Calculated properties

When SrPb3O4 [#107] is calculated with DD-RSH-CAM, the computed electronic band gap is 3.25 eV.
When VMoNbS6 [#8] (+1% biaxial strain in the (001) plane) is calculated with rVV10, the computed electronic band gap is 0.00 eV.